Simulation summary

[r2SCAN+rVV10] Ge2InLi3Zn (R3m, No. 160): formation energy = -0.3 eV/atom
[r²SCAN] Pr2MgO4 (Pbam): density = 6.23 g/cm³, energy above competing phases = 158 meV/atom
[r2SCAN+rVV10] Cs3GdSe3 (P63/m, No. 176): formation energy = -1.4 eV/atom
[LDA] uranium boron carbide (Pnma, No. 62), compare: structure: volume in LDA = 11.31 Å³ per atom, formation energy in LDA = -0.384 eV per atom, largest moment on an atom in LDA = 0.00 μB
[r²SCAN] LiTlS (P4/nmm): net magnetic moment = 0.0 μB/atom
[PBEsol+DMFT at 600 K, paramagnetic] BaCoEr2O5 (Immm, No. 71) (remark: 4f moments left out; 4f levels left out): largest instantaneous local moment along one axis by DMFT = 2.86 μB, paramagnet's largest lasting local moment along one axis by DMFT = 2.8 μB, gap of the paramagnet by DMFT = 2.1 eV
[r2SCAN+U] high-temperature trivanadium pentoxide: net magnetic moment = 0.0 μB/atom
[r²SCAN] Al2CuOs (Cmme, No. 67): volume = 13 Å³/atom
[G0W0@HSE06] FeK2NiO4 (I-4, No. 82), start: HSE06: band gap by G0W0 from HSE06 = 3.40 eV, least direct gap within one spin by G0W0 from HSE06 = 3.52 eV, splitting of the conduction edge between the spins by G0W0 from HSE06 = 1.50 eV, splitting of the valence edge between the spins by G0W0 from HSE06 = 0.68 eV
[HSE06] K2PdTe2 (Immm, No. 71): calculated band gap = 0.9 eV
[r²SCAN] BInTi (P63/mmc, No. 194): net magnetic moment = 0.0 μB/atom
[r2SCAN+rVV10] AgF4Ni (P21/c, No. 14): volume = 12 Å³/atom
[r²SCAN] B2LiNaO4 (P21/c, No. 14): net magnetic moment = 0.0 μB/atom
[HSE06] lead sulphate (Cmcm, No. 63): calculated band gap = 5.8 eV
[r²SCAN] AsLaMnSe (P4/nmm, No. 129): density = 5.20 g/cm³, cohesive energy = 4.51 eV/atom, states at Fermi level = 0.292 per eV per atom
[r²SCAN] BMg2O5Sc (Pm, No. 6): volume = 10 Å³/atom
[r²SCAN] RhIn4 (Amm2): formation energy = -0.3 eV/atom
[r²SCAN] AsP3Sn2Zn2 (P3m1, No. 156): volume = 23 Å³/atom
[r2SCAN+rVV10] Al3FO4 (P-3, No. 147): net magnetic moment = 0.0 μB/atom
[r²SCAN] Mo2Nb4SeTi3 (Cmcm, No. 63): volume = 17 Å³/atom
[PBE] Ag2GeTe2 (P-3m1, No. 164): formation energy = 0.0 eV/atom
[r²SCAN] RbZnP3O9 (R3): density = 2.97 g/cm³, energy above competing phases = -11 meV/atom, cohesive energy = 5.02 eV/atom
[r²SCAN] half-Heusler FeSbTa (F-43m, No. 216): density = 11.52 g/cm³, energy above competing phases = -55 meV/atom, cohesive energy = 5.24 eV/atom
[r2SCAN+rVV10] Cl4InTl3 (R3m, No. 160): volume = 30 Å³/atom